DFT results

* Ga(IO₃)₃ [P6₃, no. 173], Mg atom occupying a Ga lattice site (Mg_Ga): DD-RSH-CAM E(+/0) - E_VBM 1.51 eV, E_CBM - E(+/0) 4.78 eV, E(0/-) - E_VBM 1.85 eV, E_CBM - E(0/-) 4.44 eV
* KAg₅S₃ [P6̄2c, no. 190], Ba atom occupying a K lattice site (Ba_K), 2a site (0, 0, 0), most favorable growth conditions for the defect: r2SCAN with HSE06 band edges defect formation energy at the valence band maximum (q = +1) -0.58 eV, defect formation energy at the valence band maximum (q = 0) 0.59 eV
* MgS [F4̄3m, no. 216], P atom occupying a S lattice site (P_S): r2SCAN with HSE06 band edges luminescence band width at 300 K for capture of an electron by the defect with charge 0 0.47 eV
* ZrAuZn₄ [P6/mmm, no. 191], (101̄2) surface plane, top layer 2 Zn, then ZrAu: DFT (r2SCAN) γ_surf 1.28 J m-2
* Ag₂CdSnSeS₃ [Cm, no. 8], In atom occupying a Cd lattice site (In_Cd), at the chemical potential limit most favorable to the defect: r2SCAN+rVV10 with HSE06 band edges ΔHf (EF = E_VBM + Eg/2) 0.31 eV
* Y₄PTe₃ [Cmmm, no. 65], (010) surface plane, top layer Y, then 2 Te and, on the other side, top layer Y₂PTe, then Y: r2SCAN+rVV10 mean surface excess energy per unit area 0.69 J m-2, average isotropic surface stress (positive = tensile) 1.5 N/m
* Mg₂CdZnO₄ [I4̄2m, no. 121], missing O atom (v_O), at the chemical potential limit most favorable to the defect: r2SCAN with HSE06 band edges (remark: further charges may be stable) defect formation energy at the valence band maximum (q = +2) -1.45 eV, defect formation energy at the valence band maximum (q = +1) 0.09 eV, defect formation energy at the valence band maximum (q = 0) 1.83 eV
* chalcopyrite CuGaSe₂ [I4̄2d, no. 122], missing Se atom (v_Se): DD-RSH-CAM E(2+/0) - E_VBM 0.53 eV, E_CBM - E(2+/0) 1.48 eV, E(0/-) - E_VBM 1.62 eV, E_CBM - E(0/-) 0.39 eV, E(-/2-) - E_VBM 1.73 eV, E_CBM - E(-/2-) 0.27 eV